Task: estimate the HSE result for Rb2NaY(BO3)2 in P-3m1.
Answer: net moment 0.00 μB/atom

Q: What does r²SCAN give for RbB5C in Pmc21?
A: The net moment is 0.00 μB/atom.

Task: estimate the r2SCAN+rVV10 result for Rb7Au3W2O8 in Cm.
Answer: net moment 0.00 μB/atom

Q: What does r²SCAN give for Li2VO2 in P-3m1?
A: The net moment is 0.00 μB/atom.

Q: What does HSE give for rocksalt ytterbium(II) sulfide in Fm-3m?
A: The net moment is 0.00 μB/atom.

Q: What does r2SCAN+rVV10 give for Sr2ZnAs2 in Pmmn?
A: The net moment is 0.00 μB/atom.

Task: estimate the GGA-PBEsol result for RbNa2TbCl6 in R3 (remark: 4f moments left out).
Answer: net moment 0.00 μB/atom

Task: estimate the r2SCAN+rVV10 result for CsNa2AsS4 in I-42m.
Answer: net moment 0.00 μB/atom